Simulation summary

formula  space group  functional  density of states N(E) averaged over approximately E<sub>F</sub> ± 0.4 eV [states/eV per atom]
hexagonal SrPd<sub>2</sub>In  #194  r2SCAN+SOC  0.447